Calculated properties

According to HSE06, NaAlH4 (space group Cmcm) (on the lattice of NaGaH4) has a calculated energy band gap of 5.99 eV.